Simulation summary

At the r2SCAN, from the Fermi surface level, the Y-Ru-Al compound YRu2Al10 in Cmcm shows a mean plasma frequency of 2.16 eV.